We ran r²SCAN on TlZrTe2 (space group P63/mmc) and found that its formation energy is -0.78 eV/atom.
When Cr (space group Im-3m) is calculated with r²SCAN, the shear modulus is 122 GPa and the Young's modulus is 266 GPa. Measurements on it find a shear modulus of 115.3 GPa (bcc) and a Young's modulus of 289 GPa (293 K).
We ran r2SCAN+rVV10 on orthorhombic RbTc2O3F3 (space group Fdd2) and found that its density is 4.64 g/cm³, its energy above competing phases is 183 meV/atom and its cohesive energy is 4.95 eV/atom.
When hexagonal BaMn(CO3)F2 (space group P6_3/m) is calculated with r2SCAN+rVV10, the shear modulus is 36 GPa and the Young's modulus is 94 GPa.
When orthorhombic LiMn2O4 (space group Imma) is calculated with r2SCAN+U, the net magnetic moment is 0.00 μB/atom.
We ran r2SCAN+rVV10 on trigonal Na2SnSe2 (space group P-3m1) and found that its formation energy is -0.86 eV/atom.
When monoclinic Sr2SiO3(CO3) (space group P2_1) is calculated with r²SCAN, the calculated band gap is 5.07 eV.
When rhombohedral Ni2FeSbO6 (space group R3) is calculated with r2SCAN+U, the calculated least direct gap is 2.33 eV.
When orthorhombic TaWN2 (space group Pmmn) is calculated with r²SCAN, the volume is 10.5 Å³/atom.
We ran HSE on orthorhombic LuY2O4I (space group Cmc2_1) and found that its calculated band gap is 5.51 eV.
We ran rev-vdW-DF2 on TlLu2AsSe2 (space group P-3m1) and found that its net magnetic moment is 0.00 μB/atom.
We ran r²SCAN on cubic MgAuIn (space group F-43m) and found that its density is 8.31 g/cm³, its energy above competing phases is -37 meV/atom, its cohesive energy is 2.97 eV/atom and its states at Fermi level is 0.38 per eV per atom.
We ran HSE on cubic LiZnSb and found that its net magnetic moment is 0.00 μB/atom.
We ran r2SCAN+U on cubic La2NiMnO6 (space group Fm-3m) and found that its volume is 11.5 Å³/atom.
We ran r²SCAN on orthorhombic Fe3AlO6 (space group Ima2) and found that its largest atomic moment is 3.78 μB, its magnetisation is 0.00 T and its lead of parallel spins over the best other order is -322 meV per magnetic atom.
We ran r²SCAN on cubic Cs2HgPdF6 (space group Fm-3m) and found that its formation energy is -2.16 eV/atom.